DFT results

| Compound | Symmetry | System | Functional | Remark | Tensile surface stress averaged over directions [N/m] |
|---|---|---|---|---|---|
| Hf5Si4 | P4_12_12, No. 92 | (110) surface plane, Hf5Si4 termination above 2 Si | r2SCAN | - | 1.4 |
| rock-salt neodymium phosphide | - | (111) surface plane, a half layer of P termination above Nd | r2SCAN | - | -0.8 |
| Cs4Re6(CN)4S9 | P-1, No. 2 | (01-1) surface plane, N termination above N and Cs | r2SCAN+rVV10 | - | 0.1 |
| La3Si2 | P4/mbm, No. 127 | (110) surface plane, a half layer of La termination above La | r2SCAN | - | 1.1 |
| CePt | Cmcm | (110) surface, ending in Ce over Pt | r2SCAN | - | 1.4 |
| tetragonal tungsten(VI) oxide | P4/nmm, No. 129 | (101) surface plane, a half layer of O termination above O | r2SCAN | - | -0.5 |
| V5Ge | Cmmm | (110) surface, ending in half a plane of Ge over V | r2SCAN | - | 1.7 |
| Ca3Cu4Al2 | C2/m | (20-1) surface, ending in half a plane of Ca over Ca and Cu | r2SCAN | - | 0.6 |
| TiRu4Al3 | I4/mmm, No. 139 | (101) surface plane, a half layer of Al termination above Ru, Al, Ru and Ti | r2SCAN | - | 2.2 |
| tetragonal indium monotelluride | - | (101) surface plane, a half layer of In termination above Te | r2SCAN+rVV10 | - | 0.2 |
| C26H20N4O18Tb2 | P-1, No. 2 | (1-10) surface plane, H (out of C2H2O) termination above H, O (out of CO), H (out of CH), H (out of HO), O (out of HO), C (out of CH), C (out of CO), O, C2HO (out of C2H2O) and C | r2SCAN+rVV10 | 4f levels left out | 0.1 |
| UMoC2 | Pnma, No. 62 | (102) surface plane, U termination above C, U and MoC2 | r2SCAN | - | 1.9 |
| A15 Nb3Si | Pm-3n | (100) surface, ending in half a plane of Nb over Nb2Si | r2SCAN | - | 2.4 |
| CaIrIn2Ga2 | Pmma, No. 51 | (101) surface plane, a half layer of Ga termination above Ca | r2SCAN | - | 0.6 |
| Ni5O4(AsO4)2 | C2/m, No. 12 | (010) surface plane, Ni2O4 termination above NiO4As2 | r2SCAN | - | 2.0 |
| Mg7Sn | I4/mmm | (114) surface, ending in Mg7Sn over Mg7Sn | r2SCAN | - | 1.1 |
| SrSiN2 | P2_1/c, No. 14 | (100) surface plane, Sr termination above 2 N | r2SCAN | - | 0.4 |
| Sn3Te2S | Immm, No. 71 | (001) surface plane, a half layer of SnS termination above Sn | r2SCAN+rVV10 | - | 0.0 |
| Ca2Zr3O8 | C2/m, No. 12 | (100) surface plane, Ca termination above 2 O | r2SCAN | - | -1.4 |
| InTeS | P2_1/c, No. 14 | (010) surface plane, InTe termination above 2 S | r2SCAN+rVV10 | - | 0.3 |
| Ce2N2Se | P-3m1, No. 164 | (10-10) surface plane, a half layer of Se termination above CeN | r2SCAN | - | -0.1 |
| SmAg2Si2 | I4/mmm | (001) surface, ending in half a plane of Ag over Si | r2SCAN | - | -0.1 |
| Y3Ru | Pnma, No. 62 | (001) surface plane, Ru termination above Y | r2SCAN | - | -0.4 |
| Ru2Sn3 | P-4c2, No. 116 | (001) surface plane, a half layer of Ru termination above 2 Sn | r2SCAN | - | -0.2 |
| LaNi2Ge2 | I4/mmm, No. 139 | (101) surface plane, a half layer of La termination above Ni | r2SCAN | - | 0.7 |
| Zr5Si2Te | I4/mcm, No. 140 | (101) surface plane, a half layer of Zr termination above Zr and Si | r2SCAN | - | 1.2 |
| Rb2Ag(SCN)3 | P21/c | (010) surface, ending in Rb over N | r2SCAN | - | 0.0 |
| AlIrO4 | Cmmm | (010) surface, ending in O over AlIrO2 | r2SCAN | - | 2.4 |
| TlMo3Se3 | P6_3/m, No. 176 | (21-30) surface plane, Se termination above a half layer of Mo2Se4, Tl, 2 Mo, Se and 2 Mo | r2SCAN | - | 0.1 |
| LaB6 (lanthanum hexaboride) | Pm-3m, No. 221 | (100) surface plane, a half layer of La termination above B | r2SCAN | - | 1.0 |
| NiAs-type PtPb | - | (0001) surface plane, a half layer of Pt termination above Pb | r2SCAN | - | 1.6 |
| La2Fe2Si2C | C2/m | (20-1) surface, ending in Si over Fe | r2SCAN | - | 0.1 |